{"formula": "Bi3SbS2Te4", "sg": "R3m", "case": "-2.4% biaxial strain in the (0001) plane", "xc": "HSE06+D3", "theoretical smallest direct gap [eV]": 1.245, "energy relative to the unstrained cell [meV/atom]": 9.898, "mean in-plane stress, positive in tension [GPa]": -2.174}
{"formula": "AlNbO4", "sg": "P21212", "case": "+1% biaxial strain in the (100) plane, other dimensions held", "xc": "GW (G0W0 from r²SCAN)", "theoretical smallest direct gap [eV]": 4.181}